DFT results

At the DFT (PBEsol) level, β-lithium aluminide (space group Fd-3m, No. 227) shows a density of states within about 0.2 eV of the Fermi energy of 0.198 states/eV per atom, an average electron speed at the Fermi level of 5.395 10⁵ m/s, a direction-averaged Drude plasma frequency of 3.029 eV and a bulk resistivity × MFP, directional mean of 31.60 10⁻¹⁶ Ω m².